Calculated properties

Q: What does DFT (r2SCAN) give for BrLiO3 (space group P213, No. 198)?
A: The calculated energy gap is 5.03 eV.

Q: What does optB86b-vdW give for F32HgSn7 (space group P4/mmm, No. 123)?
A: The magnetization M is 0.00 μB/atom.